Simulation summary

The band of the bend of OH bonded to Hf and Si (one mode per cell) at the reacting site after the step O-HfCl3* + HCOOH → O-HfCl2(O2CH)* + HCl (earlier: HfCl4 binds at O-H and loses Cl as HCl) on α-cristobalite SiO2(101) with 4.9 single silanols per nm² (1.6 nm² cell) was studied in r²SCAN+rVV10 (remark: not checked against measurements; the product may have lower forms), where its IIR per cell (E ⊥ surface) equals 130 km/mol.